First-principles data

4H-SiC, Si-site vanadium next to a vacant Si site, 4H polytype, charge -2, spin 1/2, on the hexagonal site of Si and the quasi-cubic site of Si, about C1 symmetry, nucleus: V with 4 C at 1.77 to 2.08 Å, part of the defect, 4.38 Å from the atom with the most spin by HSE06 (remark: not checked against measurements; the ground state is unsure) → eQV_zz/h (⁵¹V) 8.62 MHz, quadrupole asymmetry parameter 0.47